First-principles data

crystal & space group & system & theory & remark & result \\
\hline
SrVF$_6$ & R$\bar{3}$m, #166 & FM state & HSE & - & net moment 0.12 μB per atom \\
KFeO6Cl & P312 & at 5 GPa & B1WC & - & calculated band gap 2.41 eV \\
TlHBr2 & I4/mcm & +3% shear strain between [110] and [001] & GGA-PBEsol & - & hole mass (harmonic mean over directions) 0.518 m_e; energy relative to the unstrained cell 0.510 meV/atom; shear stress 0.203 GPa \\
CoPt$_3$Ni$_2$Si$_3$ & Imm2, #44 & - & PET-OMat-S (machine-learned potential) & - & volume 13.6 Å³ per atom \\
rock-salt CdTe & Fm-3m & +1.5% biaxial strain in the (111) plane & GW (G₀W₀@PBEsol) & - & density of states within about 0.2 eV of the Fermi level 0.418 states/eV per atom; mean Fermi velocity 5.468 10⁵ m/s \\
MoSn$_2$ & Fddd, #70 & - & DFT-LDA & - & density of states within about 0.4 eV of the Fermi level 0.530 states/eV per atom \\
Y$_3$RhAgPdGa$_3$ & P$\bar{6}$, #174 & uniaxial strain ε = -1.5% along [11$\bar{2}$0] & GGA-PBEsol & - & volume 19.2 Å³ per atom \\
PtCu3Al4 & P4/mmm & - & r²SCAN & - & volume 13.4 Å³ per atom \\
Cu$_3$NbSeTe$_3$ & R3m, #160 & - & r²SCAN & - & lowest optical phonon at the zone centre (negative if imaginary) 64.36 cm⁻¹ \\
InSeCl$_7$ & P1, #1 & 4 GPa & r2SCAN+D3(BJ) & - & volume 23.5 Å³ per atom \\
Y$_2$ZnIn & Fm$\bar{3}$m, #225 & - & AM05 & doubtful: it includes the strain energy of another functional's geometry & energy relative to the P4/mmm structure 16.30 meV/atom \\
MnAs2O6 & P-31m & - & GGA-PBEsol & - & volume 10.5 Å³ per atom \\
Sr$_3$Li$_2$Fe$_2$O$_5$Se$_2$ & I4/mmm, #139 & - & r²SCAN & - & volume 15.5 Å³ per atom \\
Rb$_2$K$_2$AuBr$_2$Cl & P2/m, #10 & +1.2% biaxial strain parallel to (001) & BEEF-vdW & - & calculated band gap 3.32 eV \\
Ba$_2$Mg$_5$Si$_3$ & P4mm, #99 & - & WC & - & energy of formation -0.31 eV per atom \\
Hf$_3$NbCN$_2$ & Imm2, #44 & - & PET-OMAD-S (machine-learned potential) & - & shear modulus (Hill average) 124.3 GPa; Young's modulus (Hill average) 312.5 GPa; Poisson's ratio (Hill average) 0.257; longitudinal speed of sound in a polycrystal 5.562 km/s; transverse speed of sound in a polycrystal 3.181 km/s; elastic Debye temperature 448.6 K \\
HfS2 & R-3m & on the lattice of MoS2 & rVV10 & - & density of states within about 0.2 eV of the Fermi level 0.247 states/eV per atom; mean Fermi velocity 5.295 10⁵ m/s \\
Nb$_4$Co$_3$Ni$_3$Cu$_2$ & Pm, #6 & -0.8% biaxial strain parallel to (001) & r²SCAN & - & volume 12.6 Å³ per atom \\
Ti$_4$NbCo$_5$ & P4/mmm, #123 & -1.6% biaxial strain parallel to (100) & rMS-RPBEl & doubtful & density of states within about 0.2 eV of the Fermi level 0.743 states/eV per atom; spin polarisation near the Fermi level 31.76 %; largest spin moment on one atom 1.130 μB \\
ordered Zr$_{0.5}$Hf$_{0.5}$Se$_2$ & P2/m, #10 & - & r2SCAN+rVV10 & doubtful: it includes the strain energy of another functional's geometry & energy of formation -1.56 eV per atom \\
IrGeTe$_4$ & P2/m, #10 & - & r2SCAN+rVV10 & - & volume 25.5 Å³ per atom \\
MoCrSb$_4$ & Cm, #8 & - & PBEsol+DMFT & - & largest lasting moment of a d shell in the paramagnet 2.495 μB; largest instantaneous moment of a d shell 3.048 μB \\
VNb5Sn2 & P-4m2 & - & MACE-MPA-0 (machine-learned potential) & - & volume 18.6 Å³ per atom \\
FeCSi & C2/m & no spin & r²SCAN & - & lattice constant a 7.126 Å; lattice constant b 2.995 Å; lattice constant c 5.538 Å; density 5.640 g/cm³; mean distance to the nearest neighbour 1.873 Å \\